compound  space group  system  theory  remark  result
SrAg2GeS2Se2  P1, #1  biaxially strained by -2% in the (010) plane  GW (G0W0 from HSE06)  -  theoretical E_g^dir 1.411 eV
Na2H4InO4Cl  P4/nmm, #129  -  GAM  -  m_e* 0.48 m_0
ErPtSb  F-43m, #216  -  PBEsol  -  magnetic moment 0.92 μB/atom
K4InBrCl4  Cm, #8  biaxially strained by +2.4% in the (001) plane  SOGGA  doubtful  m_e* 0.68 m_0
ZrMoNi2Ge4  P4mm, #99  -  r2SCAN  -  magnetic moment 0.11 μB/atom
Ru7Ni  Pmmm, #47  -  PBEsol  without LO-TO splitting  ω_max(Γ) 236 cm-1
Cd2BiSbO6  R-3, #148  constrained to the Zn2BiSbO6 lattice  evGW@r2SCAN  -  theoretical band gap 3.59 eV
W2Ta2C3  C2/m, #12  -  HSE03  -  electronic density of states near the Fermi level (within about 0.2 eV) 0.269 states/eV per atom